{"compound": "M-phase (P21/c) HfO2 (010) film with 6 layers of metal ions and vacuum on both sides", "system": "per face and per 26 Å² cell: 1 O exchanged, each for 2 F", "method": "r2SCAN+rVV10", "remark": "not checked against measurements", "mean nearest-neighbor cation–anion distance in cation layer 1 from the surface (two-face average) [angstrom]": 2.084, "mean nearest-neighbor cation–anion distance in cation layer 2 from the surface (two-face average) [angstrom]": 2.122, "mean nearest-neighbor cation–anion distance in cation layer 3 from the surface (two-face average) [angstrom]": 2.125}
{"compound": "a free-standing (111) film of 5 cation layers cut from monoclinic (P21/c) ZrO2", "system": "with 2 × (O replaced by 2 F) on each face per 49 Å² cell", "method": "r2SCAN+rVV10", "remark": "not checked against measurements", "mean nearest-neighbor cation–anion distance in cation layer 1 from the surface (two-face average) [angstrom]": 2.104, "mean nearest-neighbor cation–anion distance in cation layer 2 from the surface (two-face average) [angstrom]": 2.141, "mean nearest-neighbor cation–anion distance in cation layer 3 from the surface (two-face average) [angstrom]": 2.144}